Calculated properties

Within HSE06, Cu3Pt3Se8 (space group R-3m) is found to have a calculated bandgap energy of 0.00 eV.
Within r2SCAN+U, Co₁₀Ge₃O₁₆ (space group R3̄m) is found to have a net magnetization of 0.47 T.
CaCuCrSe₃ (calcium copper chromium selenide) (space group P2₁/m) was studied in r2SCAN shifted to the HSE06 gap, where its principal refractive index at 589 nm (7° from a) equals 3.42, its b-axis refractive index at 589 nm equals 3.76 and its refractive index approximately perpendicular to (001) at a wavelength of 589 nm equals 3.96.
Within r2SCAN, MgGaSn2 (space group Cmmm) is found to have an unscreened plasma energy of the conduction electrons of 9.26 eV, a minimum unscreened ħω_p over polarizations of 8.37 eV, a lowest plasmon energy ħω_pl of 13.20 eV, a −Re(ε)/Im(ε) at a wavelength of 633 nm of 1.8, an αs (opaque sample) of 15 % and a visible light transmittance of a 10 nm film of 14 %.
YCo2Zn3 (space group Imma) was studied in r2SCAN, where its resistivity–mean free path product along the worst axis equals 24.2 ×10⁻¹⁶ Ω m² and its charge-current spin polarization Pj equals 74 %.
CoCrO₄ (cobalt chromium oxide) (space group Pnma) was studied in r2SCAN+U, where its Bader volume averaged over Co sites equals 9.3 Å³, its Bader volume averaged over Cr sites equals 7.0 Å³ and its Bader volume averaged over O sites equals 14.6 Å³.
Within r2SCAN, ScIrPdGa intermetallic (space group I4̄m2) is found to have a Pd NQCC (absolute value) of 66.5 MHz, a Pd NQR frequency ν_NQR (highest line) of 19.9 MHz, an EFG Vzz (Ga) of 0.14 ×10²¹ V/m², a Ga quadrupolar asymmetry parameter ηQ of 0.00, a Ga NQCC (absolute value) of 0.559 MHz and a Ga NQR frequency ν_NQR (highest line) of 0.279 MHz.
Within r2SCAN, ordered MgIn₀.₅Al₀.₅F₄ (space group C2/m) is found to have a per-atom electron population of the occupied In(5s) states of 1.9, a normalized first moment of the occupied In 5s projected density of states about the VBM of -1.25 eV, a per-atom electron population of the occupied In(5p) states of 0.4, a normalized first moment of the occupied In 5p projected density of states about the VBM of -4.61 eV, a per-atom electron population of the occupied Al(3p) states of 0.5 and a normalized first moment of the occupied Al 3p projected density of states about the VBM of -5.89 eV.
SrMg₂FeH₈ (strontium magnesium iron hydride) (space group P3̄m1) was studied in r2SCAN, where its pressure derivative of the band gap equals 17.8 meV/GPa, its calculated band-gap deformation potential dE_g/d ln V equals -1.02 eV, its calculated direct band gap deformation potential ∂Eg,dir/∂ln V equals -1.30 eV and its incompressibility K equals 57.0 GPa.
Within r2SCAN+U, Ba₂FeV₂O₉ (barium iron vanadium oxide) (space group P2₁/m) is found to have a closest V–O contact distance of 1.66 Å, a closest Fe–O contact distance of 1.83 Å and a closest Ba–O contact distance of 2.67 Å.
Within r2SCAN, LaRuGeF (space group P4/nmm) is found to have an unscreened plasma energy of the conduction electrons of 2.24 eV, a minimum unscreened ħω_p over polarizations of 1.15 eV, a lowest plasmon energy ħω_pl of 3.31 eV, a width of the transparency window above the plasmon of 0.00 eV, an αs (opaque sample) of 58 % and a visible light transmittance of a 10 nm film of 38 %.
BaCuAl (space group P213) was studied in r2SCAN, where its formation energy equals -0.21 eV/atom.
Within r2SCAN, FrGd₂F₇ (francium gadolinium fluoride) (space group Cmmm) is found to have an energy above the ground-state hull of 0.0 meV per atom, a calculated density of 5.89 g/cm3 and a formation energy E_f calculated with spin–orbit coupling (SOC) of -4.094 eV/atom.
ScAlSn intermetallic (space group Cmcm) was studied in r2SCAN, where its real part ε1 of the complex permittivity for 633 nm light equals 1.1 and its Im(ε) at 633 nm equals 21.
BaSrZnGa intermetallic (space group F4̄3m) was studied in r2SCAN, where its per-atom electron population of the occupied Ga(4p) states equals 3.2 and its normalized first moment of the occupied Ga 4p projected density of states about EF equals -0.81 eV.
Within r2SCAN+U, NaTlUF6 (space group P-31c) is found to have a closest U–F contact distance of 2.19 Å, a closest Na–F contact distance of 2.31 Å and a closest Tl–F contact distance of 2.81 Å.